Computed values

Compound & Symmetry & Case & Method & Result \\
\hline
RuAl & Pm-3m & adsorbed atomic H on the (110) surface, unreconstructed, with the step along [1-11], on the vicinal (5 4 -1) surface with terraces 10.9 Å wide, one H per 10.3 Å of step, with H at the step, bonded to 1 Ru of the step's foot and 1 Ru of the step's edge & GGA-PBEsol & height h above the ideal (unrelaxed) step edge -0.26 Å; lateral offset from the unrelaxed step edge toward the lower terrace 1.36 Å; nearest H–Ru separation 1.77 Å \\
cubic Rh & Fm$\bar{3}$m & atomic F adsorbate on the (111)-oriented surface, unreconstructed, with the B step (close-packed, with a triangular microfacet), on the vicinal (332) surface with terraces 12.3 Å wide, one F per 8.0 Å of step, with F at the step, bonded to 2 Rh of the step's edge & GGA-PBEsol & height h above the ideal (unrelaxed) step edge 1.29 Å; lateral offset from the unrelaxed step edge toward the lower terrace 0.74 Å; nearest F–Rh separation 2.08 Å \\